Computed values

Pb2ZrTiO6 (space group Pmm2) / DFT (PBE) / formation energy from the elements -2.40 eV/atom